Simulation summary

Q: What does AM05+SOC give for Mg2ScAu (space group F-43m)?
A: The ΔE<sub>f</sub> is -0.43 eV per atom.

Q: What does r²SCAN give for Rb<sub>2</sub>SnZn<sub>2</sub>Te<sub>4</sub> (space group C2/m, #12)?
A: The ΔE<sub>f</sub> is -0.75 eV per atom.

Task: estimate the TM result for Ge<sub>6</sub>S<sub>3</sub>Se<sub>2</sub>Te (space group C2/m, #12) (remark: doubtful: it includes the strain energy of another functional's geometry).
Answer: ΔE<sub>f</sub> -0.18 eV per atom

Task: estimate the vdW-DF-C09 result for W<sub>3</sub>Rh<sub>2</sub>Pt (space group P3m1, #156) (remark: doubtful: it includes the strain energy of another functional's geometry).
Answer: ΔE<sub>f</sub> 0.00 eV per atom

Task: estimate the OFR2 result for La<sub>3</sub>Zr<sub>2</sub>N<sub>4</sub> (space group P-3m1, #164).
Answer: ΔE<sub>f</sub> -1.58 eV per atom

Task: estimate the MACE-MPA-0 (machine-learned potential) result for CuCd2GaO4 (space group I-42m).
Answer: ΔE<sub>f</sub> -1.25 eV per atom

Task: estimate the SCAN+rVV10 result for Sn<sub>2</sub>STe<sub>3</sub> (space group Cm, #8).
Answer: ΔE<sub>f</sub> -0.09 eV per atom

Task: estimate the SCAN+rVV10 result for Ti<sub>2</sub>Ge<sub>3</sub>C<sub>5</sub> (space group R3m, #160) (remark: doubtful: it includes the strain energy of another functional's geometry).
Answer: ΔE<sub>f</sub> 0.11 eV per atom

Task: estimate the LDA result for Al2AsGaInN3 (space group Pm, No. 6) (remark: doubtful: it includes the strain energy of another functional's geometry).
Answer: ΔE<sub>f</sub> -0.54 eV per atom

Task: estimate the HSE06+D3(BJ) result for Pd<sub>3</sub>TeS<sub>2</sub>Se<sub>3</sub> (space group P3m1, #156).
Answer: ΔE<sub>f</sub> -0.32 eV per atom

Q: What does PBEsol give for Pd<sub>2</sub>NiAl<sub>3</sub> (space group P4/mmm, #123)?
A: The ΔE<sub>f</sub> is -0.81 eV per atom.

Task: estimate the optB86b-vdW result for Tl<sub>4</sub>SiGe<sub>3</sub>P<sub>4</sub> (space group Cm, #8) (remark: doubtful: it includes the strain energy of another functional's geometry).
Answer: ΔE<sub>f</sub> 0.21 eV per atom